{"formula": "ordered W0.5Mo0.5O3", "sg": "Pmn2_1", "case": "two-dimensional (2D) nanosheet, 2 layers", "xc": "r2SCAN+rVV10", "ionization potential [eV]": 9.19}